formula & symmetry & system & method & remark & initial-state Hf 4f binding-energy shift from the perfect crystal (one atom 2.6 Å from the defect's centre) [eV] & initial-state Hf 4f binding-energy shift from the perfect crystal (one atom 2.7 Å from the defect's centre) [eV] & initial-state Hf 4f binding-energy shift from the perfect crystal (one atom 3.0 Å from the defect's centre) [eV] & initial-state Hf 4f binding-energy shift from the perfect crystal (one atom 3.3 Å from the defect's centre) [eV] \\
\hline
monoclinic hafnium dioxide & P2$_1$/c, no. 14 & $\mathrm{Mg_{Hf}}$-$\mathrm{V_{O}}$ pair, charge state -2, at the O site coordinated by 4 Hf at 2.14–2.25 Å & DFT-r2SCAN & such values missed their lab check, which had only other elements; the frozen core may make Hf's shifts 10 to 20% too large & -0.75 & -0.80 & -0.56 & -0.58 \\